Simulation summary

Task: estimate the LAK on r²SCAN geometries result for a Ga atom (bonded to 5 O; 3.69 Å from the defect) at interstitial H (charge -1; as a hydroxyl; nearest metals Zn at 2.3 Å, Zn at 2.4 Å, Ga at 3.0 Å, In at 3.0 Å and Zn at 3.0 Å) in a-InGaZnO₄ at a low density of 5.53 g/cm³ (remark: such values missed their lab check; a learned potential made the glass; metals trap two of the electrons, and in HSE06 such forms are almost never as stable as charge +1; includes a lasting rearrangement of the glass).
Answer: NQCC C_Q for Ga-71 -5.9 MHz